Computed values

We ran rev-vdW-DF2 on NH<sub>3</sub> on F-precovered Mo(110) (7.1 F/nm²) (A = 1.12 nm²) and found that its shortest bond from adsorbate N to surface Mo is 2.30 Å and its longest N-H bond length within the adsorbate is 1.03 Å.